First-principles data

crystal, symmetry, case, functional, remark, theoretical E_gap [eV]
Ti4CN2, I4/mmm, on the lattice of Hf4CN2, DFT (PBEsol), -, 0.00
GaS, -, sheet, HSE06 hybrid DFT, -, 3.39
hexagonal VMn2, "P63/mmc, No. 194", cell parameters taken from TiMn2, DFT (PBEsol), -, 0.00
SnGe2O6, C222, -, SCAN, -, 3.03
trigonal HfSSe, "P3m1, No. 156", sheared by +3.6% between the [11-20] and [1-100] axes, HSE06 hybrid DFT, -, 0.65
Sc3P2, P4/m, "-1.5% biaxial strain in the (001) plane, other dimensions held", DFT (PBE), -, 0.00
CdZnO2, P-4m2, "+2.4% biaxial strain in the (001) plane, other dimensions held", LDA+U, doubtful: so small a gap may close between the k-points, 0.03
trigonal GaBP2, "P3m1, No. 156", "+1.6% (0001) biaxial strain, out-of-plane dimension fixed", DFT-LDA, -, 0.39
trigonal PbGe2, "P3m1, No. 156", -, PW91, -, 0.00
tetragonal HgMnTe2, "P-4m2, No. 115", -, DFT (PBE), -, 0.65
Ti2N2O, Cmc21, on the lattice of Ge2N2O, HSEsol, -, 3.12
cubic WCo2Si, "Fm-3m, No. 225", -, vdW-DF-cx, -, 0.00